Simulation summary

RPBE predicts that the (111) twin boundary in MnP-type NiSi with interstitial N (one solute atom per 1.14 nm²) (remark: not checked against measurements) has a ΔE_seg for the preferred segregation site, vs an interstitial site in bulk NiSi (<0 = bound) of -0.95 eV.